Calculations on Li2TaNbO6 (space group R-3) with MACE-MPA-0+D3(BJ) (machine-learned potential) yield a volume of 11 Å³ per atom.